La3Rh3Zn (Cmcm) / r2SCAN meta-GGA / C44 32.8 GPa / C55 3.7 GPa / C66 12.8 GPa